First-principles data

## tetragonal LaScSi (I4/mmm, no. 139)
BEEF-vdW results
energy of formation: -0.61 eV per atom

## orthorhombic Ca3PbSe4 (Imma, no. 74)
r2SCAN results
energy of formation: -1.90 eV per atom

## cubic MgV2S4 (Fd-3m, no. 227)
mBEEF results
remark: doubtful: it includes the strain energy of another functional's geometry
energy of formation: -1.25 eV per atom

## LuAlB2O6 (R-3)
r2SCAN+D4 results
remark: doubtful: it includes the strain energy of another functional's geometry
energy of formation: -3.22 eV per atom

## β-Fe2PO5 (I41/amd)
rSCAN results
remark: not the ground state
energy of formation: -2.03 eV per atom

## Co2Pd2GaSb (P-6m2)
MACE-MPA-0 (machine-learned potential) results
energy of formation: -0.18 eV per atom

## orthorhombic Pb2Zn2S3Te (Amm2, no. 38)
PBEsol results
energy of formation: -0.38 eV per atom

## tetragonal K2SCl4I2 (I4/mmm, no. 139)
r2SCAN results
energy of formation: -1.01 eV per atom

## trigonal Zr3Si5C6Ge2 (P3m1, no. 156)
r2SCAN-L results
remark: doubtful: it includes the strain energy of another functional's geometry
energy of formation: -0.01 eV per atom

## Ta2Mn3Au (P63/mmc)
MACE-MPA-0 (machine-learned potential) results
energy of formation: -0.05 eV per atom

## PbCd3S4 (Pm)
r2SCAN results
energy of formation: -0.68 eV per atom

## V3W3RhGa (R3)
PET-OMat-S (machine-learned potential) results
energy of formation: -0.12 eV per atom

## orthorhombic GaAl7As8 (Pmm2, no. 25)
r2SCAN results
energy of formation: -0.61 eV per atom

## monoclinic Mg2PbHg9S6Te6 (Cm, no. 8)
r2SCAN+SOC results
remark: doubtful: it includes the strain energy of another functional's geometry
energy of formation: -0.34 eV per atom

## cubic NaBaHgBi (F-43m, no. 216)
RPA@r2SCAN results
energy of formation: -0.72 eV per atom

## tetragonal CaCuTe2 (P4/mmm, no. 123)
HSE06 results
remark: doubtful: it includes the strain energy of another functional's geometry
energy of formation: -0.68 eV per atom